Simulation summary

Task: estimate the PBEsol result for L12 Ni<sub>3</sub>Ti (Pm-3m, no. 221).
Answer: Debye characteristic temperature from elastic data 538.9 K

Task: estimate the HSE06 result for Sr<sub>3</sub>AsClBr<sub>2</sub> (P4/mmm, no. 123).
Answer: Debye characteristic temperature from elastic data 239.6 K

Measurements on SiC (3C, F-43m) find a Debye temperature of 1200 K.
Task: estimate the PBEsol result for SiC (Pnnm, no. 58).
Answer: Debye characteristic temperature from elastic data 1064 K

Task: estimate the PBEsol result for W2Mo4RuRh (Pmmm).
Answer: Debye characteristic temperature from elastic data 394.7 K

Q: What does LDA give for MgBaTe<sub>2</sub> (R-3m, no. 166)?
A: The Debye characteristic temperature from elastic data is 206.1 K.

Task: estimate the PET-MAD-S 1.6+D3(BJ) (machine-learned potential) result for Ga<sub>6</sub>AsP<sub>3</sub>Sb<sub>2</sub> (P1, no. 1).
Answer: Debye characteristic temperature from elastic data 332.2 K

Task: estimate the GFN1-xTB (tight binding) result for ordered Ga<sub>0.2</sub>Al<sub>0.8</sub>As (Cm, no. 8).
Answer: Debye characteristic temperature from elastic data 309.8 K

Q: What does PBEsol give for CsKSe (P4/nmm)?
A: The Debye characteristic temperature from elastic data is 137.1 K.

Q: What does PBEsol give for PdV<sub>5</sub> (Cmmm, no. 65)?
A: The Debye characteristic temperature from elastic data is 457.1 K.

Q: What does PBEsol give for In<sub>2</sub>Rh (P4/mmm, no. 123)?
A: The Debye characteristic temperature from elastic data is 282.2 K.

Q: What does PBEsol give for IrSbAs (P2<sub>1</sub>/c, no. 14)?
A: The Debye characteristic temperature from elastic data is 355.5 K.

Task: estimate the PET-OMAD-S (machine-learned potential) result for Al<sub>2</sub>GaInN<sub>4</sub> (Amm2, no. 38).
Answer: Debye characteristic temperature from elastic data 589.0 K

Task: estimate the PBEsol result for NbCd2Ag (P4/mmm).
Answer: Debye characteristic temperature from elastic data 243.8 K

Task: estimate the PBEsol result for BiCdTlCl<sub>6</sub> (P312, no. 149).
Answer: Debye characteristic temperature from elastic data 122.0 K

Task: estimate the HSE06 result for AlAg<sub>2</sub>Ba<sub>2</sub> (Immm, no. 71).
Answer: Debye characteristic temperature from elastic data 158.2 K

Q: What does PET-MAD-S 1.6 (machine-learned potential) give for VKBrCl<sub>5</sub> (Imm2, no. 44)?
A: The Debye characteristic temperature from elastic data is 205.1 K.